When orthorhombic Cs3Mg2ZnBi3 (Cmme) is calculated with r2SCAN+rVV10, the volume per atom is 36.5 Å³/atom.
We ran r2SCAN meta-GGA on monoclinic SrPS3 (P21/c) and found that its computed E_gap is 3.55 eV.
We ran DFT (PBE) on NaAu3Ga2 (P6/mmm) and found that its formation energy from the elements is -0.27 eV atom⁻¹.
When orthorhombic PbFeO2 (Imma) is calculated with r2SCAN+U, the net spin moment is 0.00 Bohr magnetons per atom.
When monoclinic Er2RhGe2 (C2/m) is calculated with DFT (PBE), the volume per atom is 20.3 Å³/atom.
When tetragonal Li2ScTl (P4/nmm) is calculated with r2SCAN meta-GGA, the formation energy from the elements is -0.26 eV atom⁻¹.
When cubic Rb2SiH6 (Fm-3m) is calculated with HSE06 hybrid DFT, the computed minimum direct band gap is 3.66 eV.
When CaSO4 (Cmce) is calculated with G₀W₀@r2SCAN, before the exciton, the computed G0W0 band gap without excitonic effects is 9.77 eV.
When monoclinic Rh2GeS3 (P21) is calculated with DFT (PBE), the net spin moment is 0.00 Bohr magnetons per atom.
We ran r2SCAN meta-GGA on Si3(PO4)N3 (R3m) and found that its density is 3.52 g/cc, its decomposition energy ΔE_d (compound minus competing phases) is 249 meV per atom and its E_coh is 5.70 eV atom⁻¹.
When rhombohedral Ta4C3O2 (R-3m) is calculated with r2SCAN+rVV10, the net spin moment is 0.00 Bohr magnetons per atom.
When cubic RbAuO3 (Pm-3m) (non-spin-polarized) is calculated with r2SCAN meta-GGA, the formation energy from the elements is -0.17 eV atom⁻¹.
When cubic CaSm3Be (Pm-3m) is calculated with the free ion's multiplets, the theoretical free-ion effective moment per f ion at 300 K is 1.6 Bohr magnetons.
When Th2Co14Ni3 (R-3m) is calculated with r2SCAN meta-GGA, the formation energy from the elements is -0.05 eV atom⁻¹.
When monoclinic Na3RhF6 (P21/c) is calculated with DFT (PBEsol), the computed E_gap is 2.13 eV.
When orthorhombic TlPdSb2O8 (Immm) is calculated with HSE06 hybrid DFT, the net spin moment is 0.00 Bohr magnetons per atom.